Ge3Hf3N8 (space group No. 5) by GGA-PBEsol → average of the 4 shortest interatomic distances from the Hf site 2.084 Å
HfSiO4 (space group No. 5) by GGA-PBE → average of the 4 shortest interatomic distances from the Hf site 1.948 Å